We ran r2SCAN shifted to the HSE06 gap on silver chromium diselenide (space group P-3m1, no. 164) and found that its refractive index in the long-wavelength limit is 3.64, its ε<sub>inf</sub> is 13.3, its real refractive index (589 nm) is 3.77, its long-wavelength Δn is 0.119, its birefringence value (Δn) at λ = 589 nm is 0.059 and its photon energy at which the direct absorption coefficient reaches 1 μm⁻¹ is 1.01 eV.
We ran r2SCAN on Mn<sub>2</sub>Hg<sub>5</sub> (space group P4/mbm, no. 127) and found that its main component V<sub>zz</sub> of the EFG tensor at Mn is -2.17 ×10²¹ V/m², its η<sub>Q</sub>(Mn) is 0.36, its Mn quadrupolar coupling constant C<sub>Q</sub> (absolute value) is 17.3 MHz and its highest ν<sub>NQR</sub>(Mn) is 5.06 MHz.